Within r2SCAN, the Ca-Cu-Au compound Ca2CuAu in P21/m is found to have a formation energy of -0.5 eV/atom.